crystal; symmetry; system; functional; remark; result
α-aluminum oxide; No. 167; fluorine substitutional on oxygen (FO), μ_i = μ_i(pure element) for every species; hybrid DFT (HSE06); not checked against measurements; "formation energy with the Fermi level at midgap 0.61 eV; defect charge state q (E_F at midgap) 1 e; E_f(q = +1, E_F = E_VBM) -3.45 eV"
gaseous Hmmp; -; name: 1-methoxy-2-methyl-2-propanol; binary-encounter-Bethe (BEB) theory on Hartree-Fock orbitals with an ωB97M-V threshold; -; peak electron-impact TICS 15.8 Å²
AlCpCl adsorbed on Al/Sc-terminated Al3Sc(111); -; -; rev-vdW-DF2; "this method missed its lab check; some starts fell apart, so it may be short-lived"; ΔE_f [Al(s), CH4(g), HCl(g), H2(g) reference] 3.34 eV
(11-20)-oriented 180° domain wall in Al0.958Sc0.042N with the wurtzite structure; -; armchair inversion domain boundary, single random configuration of 240 sites; r2SCAN+rVV10; -; "mean bond length d_av of Al away from the domain wall 1.892 Å; mean bond length d_av of Sc away from the domain wall 2.049 Å; average length of the bonds formed by Al at the domain boundary 1.885 Å; average length of the bonds formed by Sc at the domain boundary 2.046 Å"